DFT results

Crystal	Case	Method	Remark	Shortest bond from adsorbate Cl to surface Mg [Å]	Largest change in Si-Cl bond length on adsorption [Å]
adsorbed SiCl(CH3)3 on the bare (100) facet of MgO	adsorbed without dissociation, 0.71/nm²	r²SCAN+rVV10	at best metastable, as a reacted form is lower in r2SCAN+rVV10	2.82	0.019